First-principles data

- hydroxylated monoclinic ZrO2(-111), with 4.5 bridging OH per nm², carrying the product of Ru(chd)(CO)3 → Ru(chd)(CO)2* + CO, reaction Ru(chd)(CO)2* + H2 → Ru(chd)(CO)2(H2) (which leaves the surface), 1.33 nm² cell: r2SCAN+rVV10 dTS(Ru–H) of the bond formed in the reaction 2.42 Å, dTS(Ru–O) of the bond cleaved in the reaction 2.90 Å, lower limit on the imaginary-mode wavenumber at the TS 171 cm⁻¹, ZPE correction to ETS (reference: separated reactants) 0.06 eV